Calculated properties

CoGeNiSbZr$_{2}$ in R3m was studied in r²SCAN, where its density equals 7.73 g/cm³, its energy above competing phases equals 14 meV/atom and its cohesive energy equals 5.33 eV/atom.
Within r²SCAN+rVV10, AsTeY$_{2}$ in R$\bar{3}$m is found to have a formation energy of -1.8 eV/atom.
MgZn4S5 in P3m1 was studied in r²SCAN, where its shear modulus equals 31 GPa and its Young's modulus equals 81 GPa.
Within a photodiode's simulation (drift-diffusion, with HSE06's gap and AMSET on r²SCAN's bands), BaGe$_{2}$O$_{5}$ (barium digermanate) in Cmce is found to have a photodiode bandwidth of 4.61 GHz, a bandwidth-efficiency product of 4.61 GHz, a saturation current density of 449.7 A/cm² and a quantum efficiency at 193 nm of 100 %.
Within Boltzmann equation in r²SCAN, O$_{6}$RuY$_{3}$ in R$\bar{3}$ is found to have a share of the lattice thermal conductivity that is tunnelling between modes at 300 K by the Boltzmann equation in r2SCAN of 6.22 % and a mean width of the phonons, as a share of their frequency, in r2SCAN at 300 K of 1.7 %.
Within Boltzmann equation in PET-MAD, on a structure that the potential relaxed and DFT didn't, GaNOZn in P3m1 (temperature: 300, grain: 20) is found to have a share of the lattice thermal conductivity that is tunnelling between modes at 300 K by the Boltzmann equation in a learned potential of 0.09 %, a share of the heat-carrying phonons' scattering that is by four-phonon collisions at 300 K by the Boltzmann equation in a learned potential of 7.0 %, a free path beyond which half of the heat is carried at 300 K by the Boltzmann equation in a learned potential of 392.1 nm, a lattice thermal conductivity along a at 300 K by the Boltzmann equation in a learned potential of 77.99 W/(m K), a lattice thermal conductivity along b at 300 K by the Boltzmann equation in a learned potential of 77.99 W/(m K) and a lattice thermal conductivity along c at 300 K by the Boltzmann equation in a learned potential of 68.23 W/(m K).
Se8S in C2 was studied in r²SCAN, where its density equals 4.20 g/cm³, its energy above competing phases equals 15 meV/atom and its cohesive energy equals 2.56 eV/atom.
Within r²SCANh, Rb8AuIn11 in R-3c is found to have a volume of 40 Å³/atom.